InSbTe3 (space group Cmm2) by rev-vdW-DF2 → formation energy -0.16 eV per atom
Bi8O8Te3S (space group P4/mmm) by MACE-MPA-0 (machine-learned potential) → formation energy -1.04 eV per atom
AlPd₃ (space group #139) by HSE06 hybrid DFT (remark: doubtful: it includes the strain energy of another functional's geometry) → formation energy -0.77 eV per atom
VTi₃N₄ (space group #65) by rSCAN (remark: doubtful: it includes the strain energy of another functional's geometry) → formation energy -1.81 eV per atom
InAu₂ (space group #194) by RPA@r2SCAN → formation energy -0.14 eV per atom
FeV₄O₄ (space group #87) by DFT (PBEsol) (remark: doubtful) → formation energy -1.42 eV per atom
Lu₂CaO₄ (space group #227) by MACE-MPA-0+D3(BJ) (machine-learned potential) → formation energy -3.71 eV per atom
Cs2N2F (space group C2/m) by r2SCAN+rVV10 → formation energy -1.34 eV per atom
Cu₇Ir₃ (space group #8) by HSE06 hybrid DFT (remark: doubtful: it includes the strain energy of another functional's geometry) → formation energy 0.11 eV per atom
Co₄VSc₃ (space group #166) by SevenNet-0 (machine-learned potential) → formation energy -0.30 eV per atom
HgGeTe (space group #12) by DFT (PBEsol) → formation energy 0.04 eV per atom
Nb₄Ta₅ (space group #139) by DFT-LDA (remark: doubtful: it includes the strain energy of another functional's geometry) → formation energy 0.02 eV per atom
Y₄Te₃S₄ (space group #12) by DFT (PBEsol) → formation energy -1.76 eV per atom
Ag₂Pd₅S (space group #107) by r2SCAN meta-GGA → formation energy -0.11 eV per atom
Fe₃N₂ (space group #139) by RPA@PBEsol (remark: doubtful: it includes the strain energy of another functional's geometry) → formation energy 0.15 eV per atom
Co2PdFe4 (space group I4mm) by r2SCAN meta-GGA (remark: doubtful: it includes the strain energy of another functional's geometry) → formation energy -0.10 eV per atom
NiPtCoSi₃ (space group #25) by DFT-LDA (remark: doubtful: it includes the strain energy of another functional's geometry) → formation energy -0.40 eV per atom
RbSiTe2 (space group I4/mcm) by optB86b-vdW (remark: doubtful: it includes the strain energy of another functional's geometry) → formation energy -0.40 eV per atom
TlNaZn3O4 (space group Cm) by MACE-MPA-0 (machine-learned potential) → formation energy -1.36 eV per atom
WZr₄N₄ (space group #87) by r2SCAN meta-GGA → formation energy -1.57 eV per atom
NiCr₅Se₈ (space group #10) by PET-OMat-S (machine-learned potential) → formation energy -0.47 eV per atom
ZnSnPbSe₃ (space group #44) by HSE06 hybrid DFT (remark: doubtful: it includes the strain energy of another functional's geometry) → formation energy -0.47 eV per atom
AgGe₂As₃ (space group #9) by r2SCAN meta-GGA → formation energy 0.01 eV per atom
Cu₂MnMgN (space group #123) by DFT-LDA (remark: doubtful: it includes the strain energy of another functional's geometry) → formation energy 0.04 eV per atom
VRuGa (space group P63/mmc) by HSE06 hybrid DFT → formation energy -0.39 eV per atom
Cd₃PbTe₄ (space group #160) by r2SCAN meta-GGA → formation energy -0.48 eV per atom
GaInO₃ II by SOGGA → formation energy -1.79 eV per atom
VZr4S6Se4 (space group P3m1) by rVV10 → formation energy -1.38 eV per atom
Nb2Si2CGe3 (space group Cmm2) by r2SCAN meta-GGA → formation energy 0.28 eV per atom
Sn4O4TeS3 (space group I4mm) by r2SCAN+D3(BJ) → formation energy -0.83 eV per atom
Sr₂MgPBi (space group #123) by PET-MAD-S 1.6 (machine-learned potential) → formation energy -0.92 eV per atom
SrTl2Se2O8 (space group R-3m) by optB88-vdW (remark: doubtful: it includes the strain energy of another functional's geometry) → formation energy -1.37 eV per atom